Crystal	Space group	System	Method	Remark	Formation energy [eV/atom]	experiment
triclinic Cs₄IrS₃O	P1, No. 1	-	r²SCAN	not the ground state	-1.04	-
monoclinic Pb₆S₂Te₃Se	C2, No. 5	-	PET-MAD-S 1.6 (machine-learned potential)	-	-0.58	-
monoclinic CoIrCu₄In₆	C2/m, No. 12	-	r²SCAN	-	0.07	-
monoclinic Hf₅ZrZn₂P₂	Cm, No. 8	-	PET-OMAD-S (machine-learned potential)	-	-0.63	-
wakefieldite (yttrium orthovanadate)	-	-	LDA	-	-3.33	-
monoclinic aluminum niobate	C2/m, No. 12	-	HSE	-	-3.01	-
Ti2SbTe2	R-3m	sheet, 1 layer	MACE-MPA-0 (machine-learned potential)	doubtful: it includes the strain energy of another functional's geometry	-0.56	-
monoclinic Zr₃Sc₅Pb₈	Cm, No. 8	-	PET-OMAD-S (machine-learned potential)	-	-0.30	-
hexagonal Hf₆PtP₂	P6̄2m, No. 189	-	r²SCAN	-	-0.93	-
tetragonal Fe₂NiP	I4̄, No. 82	-	PET-OMat-S (machine-learned potential)	-	-0.39	-
CaCl2	P42/mnm	-	r2SCAN+D3(BJ)	-	-2.80	CaCl2 (deformed rutile, Pnnm): formation enthalpy = -796 kJ/mol (298 K)
Sc2Fe3Cu	P63/mmc	-	HSE	doubtful: it includes the strain energy of another functional's geometry	-0.05	-